Simulation summary

[r2SCAN meta-GGA] In3Al2P4Sb in R3m: ρ = 4.242 g cm⁻³, nearest-neighbor distance averaged over all atoms = 2.498 Å, lattice constant a = 4.131 Å, unit-cell parameter c = 51.17 Å, average of the 4 shortest interatomic distances from the P site = 2.510 Å
[PBEsol+SOC] AlAs₂In₅P₄ in No. 156, (0001)-plane biaxial strain: +1.6%: calculated minimum direct band gap = 0.252 eV
[HSE06 hybrid DFT] magnesium indium selenide in No. 227: volume per atom = 25.9 Å^3/atom
[optB88-vdW] Ag2AlBS4 in I-4 (remark: without LO-TO splitting): highest phonon wavenumber at q = 0 (without LO–TO splitting) = 598 1/cm
[optB86b-vdW] CaGaLuSi in No. 38: calculated band gap = 0.00 eV
[MS1] AuF₄Mg in No. 14: E_form = -2.05 eV per atom
[PET-MAD-S 1.6 (machine-learned potential)] Al₃AsInP₂Sb in No. 38 (remark: without LO-TO splitting): highest phonon wavenumber at q = 0 (without LO–TO splitting) = 387 1/cm
[DFT (PBEsol)] TaTiVN3 in P3: elastic constant C33 = 644.0 GPa, elastic constant C44 = 154.9 GPa, polycrystalline Poisson's ratio ν (Hill average) = 0.256, aggregate compressional wave velocity V_P = 7.622 km s⁻¹, transverse wave speed c_T in a polycrystalline solid = 4.364 km s⁻¹, Debye temperature from elastic constants = 667.2 K
[evGW0@PBEsol] AsBaO₆V in No. 149: calculated band gap = 3.81 eV
[DFT (PBEsol)] AuCuSi₂Sr in No. 119, -0.8% axial strain in the [001] direction: DOS near E_F (about ±0.2 eV) = 0.312 states/eV per atom, E_strained − E_unstrained = 0.428 meV/atom, uniaxial stress σ (positive in tension) = -0.985 GPa
[DFT (PBEsol)] AlAs₂Ga₄P₃ in No. 44: volume per atom = 21.1 Å^3/atom
[EAM (force field)] AgPd₆Pt₂ in No. 71: G_H = 55.79 GPa, polycrystalline Young's modulus (Hill) = 152.8 GPa, Γ-point frequency of the computational cell's topmost phonon branch = 190.0 1/cm, Pt₈Ag–Pd₈Ag mixing energy (I4/mmm endmembers as reference) = 13.76 meV/atom, polycrystalline Poisson's ratio ν (Hill average) = 0.370, aggregate compressional wave velocity V_P = 4.365 km s⁻¹
[PET-OMAD-S (machine-learned potential)] As₃Ga₂In₂P in No. 5: E_form = -0.26 eV per atom
[DFT-LDA] BrFILa in No. 160: calculated minimum direct band gap = 2.801 eV
[DFT (PBEsol)] MgS₂Se₂Zn₃ in No. 160, +1% axial strain in the [0001] direction: lowest zone-center optical phonon frequency (negative if imaginary) = 43.81 1/cm, mean electronic dielectric constant ε_∞ = 6.113, orientationally averaged refractive index in the long-wavelength limit = 2.473, birefringence Δn (n_e − n_o) = -0.010
[DFT (PBEsol)] Al₃RuTa₂ in No. 194: volume per atom = 15.1 Å^3/atom
[DFT (PBEsol)] CuEuIrZn in No. 160: elastic constant C12 = 74.24 GPa, elastic constant C13 = 24.85 GPa, elastic constant C33 = 101.6 GPa, elastic constant C44 = 21.06 GPa, max. atomic spin moment m_s = 6.633 Bohr magnetons, polycrystalline Poisson's ratio ν (Hill average) = 0.291
[DFT (PBEsol)] Zr6WPt in I4/mmm, -2.4% uniaxial strain along [110], other dimensions held (remark: without LO-TO splitting): highest phonon wavenumber at q = 0 (without LO–TO splitting) = 205 1/cm
[G0W0+BSE] RbTaF6 in Fm-3m, +1% uniaxial strain along [111]: E_b^exc of the direct-exciton ground state = 4.923 eV, optical gap (lowest bright exciton) = 7.188 eV, refractive index at 589 nm including excitonic effects = 1.324
[PBEsol+D3(BJ)] Zn2MgO3 in P-3m1: E_form = -2.03 eV per atom
[PET-OMat-S (machine-learned potential)] Pb₂SSnTe₂ in No. 156, (0001)-plane biaxial strain: -0.8% (remark: without LO-TO splitting): highest phonon wavenumber at q = 0 (without LO–TO splitting) = 169 1/cm
[DFT (PBEsol)] Hg2GeSiBi4 in I-4: calculated band gap = 0.00 eV
[r2SCAN+D3(BJ)] Sn2PtS3Se3 in P3m1, -1.2% uniaxial strain along [0001] (remark: without LO-TO splitting): highest phonon wavenumber at q = 0 (without LO–TO splitting) = 337 1/cm
[DFT-LDA] AuNi₄Yb in No. 216 (remark: 4f moments left out): total magnetic moment per atom = 0.00 μ_B/atom